{"formula": "V_O with NH added near the interface of o-HfO₂(100) on a-SiO₂", "case": "within orthorhombic-phase HfO₂ at a distance of 0.3 Å from interface 1", "xc": "HISS", "remark": "one site in one model; a metastable level in HSE06; the passivant doesn't stay bonded at the defect; a nearby site is lower; a lower state of another sort isn't counted; includes a wider rearrangement of the stack; its depth differs with its charge; the same calculation in HSE06 missed its lab check", "Et − EV (+3/+2, o-HfO₂) [eV]": 2.75}
{"formula": "interstitial hydrogen close to the interface of o-HfO₂(100) with amorphous Al₂O₃", "case": "amorphous Al₂O₃ layer, 0.2 Å away from interface 1, bonded to 1 oxygen when the charge is +1 and to 2 aluminum when it is -1", "xc": "HSE06", "remark": "one site in one model; a metastable level; the H stays a proton, with its electrons on the stack's own atoms; its depth differs with its charge; this method missed its lab check", "Et − EV (0/-1, o-HfO₂) [eV]": 2.63, "(0/-1) CTL below the CBM of orthorhombic HfO₂ [eV]": 3.40, "(0/-1) charge transition level above the VBM of amorphous Al₂O₃ [eV]": 2.28, "CTL (0/-1) depth below the a-Al₂O₃ CBM [eV]": 3.15}